DFT results

Crystal	Case	Method	Remark	Result
the aqueous cleavage of the Si-N bond of Si(OH)2-NH in the ring Si(OH)2NH(SiH2NH)2 (a cluster model of silicon nitride) by water (helped by H3PO4)	3 further explicit waters, etchant at 1 mol/L, a second alternative to the lowest path found, associative path	PBE0-D3(BJ)/SMD//B3LYP-D4	this method missed its lab check; ωB97M-V's Si-N barriers are far below those from measured etch rates	free energy of activation ΔG_act (25 °C, max. rise from reactants or any prior minimum) 45.7 kJ/mol
Ge–Si bond cleavage in GeH(GeH3)2-SiH3 (a cluster model of SiGe) by F⁻ in aqueous solution	3 further explicit waters, etchant at 1 mol/L, an alternative to the lowest path found, direct path with no adduct	ωB97M-V/C-PCM//B3LYP-D4	this method missed its lab check; rough, as a constrained structure stands in for a saddle; ωB97M-V's barriers for Ge and SiGe are far above those from measured etch rates	free energy of activation ΔG_act (25 °C, max. rise from reactants or any prior minimum) 177.2 kJ/mol
the aqueous cleavage of the Ti-O bond of Ti(OH)3-OSi(OH)3 (a cluster model of a silicate of Ti) by HCl	3 further explicit waters, etchant at 1 mol/L, its parts already together, a path on which the metal first binds the new group	PBE0-D3(BJ)/SMD//B3LYP-D4	this method missed its lab check; the metal has fewer neighbors than in many solids, so may react far more easily than its film; the metal may hold too few waters; ωB97M-V's barriers on metals are below measured ones; forms with a further bridge, which can be much lower, were left out	free energy of activation ΔG_act (25 °C, max. rise from reactants or any prior minimum) 35.1 kJ/mol; log10 of the Eyring rate constant per bond (s⁻¹) at 25 °C and 1 M preassociated etchant 6.7
aqueous H2O2/H3O⁺ oxidation of the Ga-P bond in the GaP model cluster Ga(OH)2(H2O)-PH2	3 further explicit waters, etchant at 1 mol/L, its parts already together, multistep oxidation	ωB97M-V/SMD//B3LYP-D4	this method missed its lab check; probably too high, as this functional overestimates saddles with a long O-O bond; the metal has fewer neighbors than in many solids, so may react far more easily than its film; the metal may hold too few waters; ωB97M-V's barriers on metals are below measured ones	free energy of activation ΔG_act (25 °C, max. rise from reactants or any prior minimum) 109.2 kJ/mol; log10 of the Eyring rate constant per bond (s⁻¹) at 25 °C and 1 M preassociated etchant -6.3
Si–O bond cleavage in Si(OH)3-OSi(OH)3 (a cluster model of SiO2) by H3PO4 together with H3O⁺ in aqueous solution	3 further explicit waters, etchant at 1 mol/L, its parts already together, associative path	ωB97M-V/C-PCM//B3LYP-D4	this method missed its lab check	free energy of activation ΔG_act (25 °C, max. rise from reactants or any prior minimum) 65.2 kJ/mol; log10 of the Eyring rate constant per bond (s⁻¹) at 25 °C and 1 M preassociated etchant 1.4
aqueous cleavage of the Sn-O bond of Sn(OH)3-OGa(OH)2(H2O) (a cluster model of an oxide of In, Ga, Zn or Sn, such as IGZO or ITO) by acid hydrolysis with H3O⁺	3 further explicit waters, etchant at 1 mol/L, hydrolysis	r2SCAN-D4/SMD//B3LYP-D4	this method missed its lab check; the metal has fewer neighbors than in many solids, so may react far more easily than its film; the metal may hold too few waters; ωB97M-V's barriers on metals are below measured ones; forms with a further bridge, which can be much lower, were left out	free energy of activation ΔG_act (25 °C, max. rise from reactants or any prior minimum) 40.7 kJ/mol; common logarithm of the transition-state theory (TST) rate per bond per second in 1 molar etchant at 25 °C 5.7
Ge-Ge bond cleavage in GeH(GeH3)2-GeH3 (a cluster model of germanium) by HF2⁻ in aqueous solution	3 further explicit waters, etchant at 1 mol/L, direct path with no adduct	PBE0-D3(BJ)/SMD//B3LYP-D4	this method missed its lab check; ωB97M-V's barriers for Ge and SiGe are far above those from measured etch rates	free energy of activation ΔG_act (25 °C, max. rise from reactants or any prior minimum) 166.7 kJ/mol; common logarithm of the transition-state theory (TST) rate per bond per second in 1 molar etchant at 25 °C -16.4
Si-Si cleavage by F⁻(aq) in SiGe modeled as the SiH2(OH)-Si(SiH3)2GeH3 cluster	3 further explicit waters, etchant at 1 mol/L, associative path	ωB97M-V/SMD//B3LYP-D4	this method missed its lab check	free energy of activation ΔG_act (25 °C, max. rise from reactants or any prior minimum) 33.5 kJ/mol; common logarithm of the transition-state theory (TST) rate per bond per second in 1 molar etchant at 25 °C 6.9; Eyring log(k2/M⁻¹ s⁻¹) per bond at 25 °C and infinite dilution 6.9